{"formula": "rhombohedral Ba6Mn2N6O", "sg": "No. 148", "xc": "DFT-PBEsol", "ΘD (elastic) [K]": 282.4}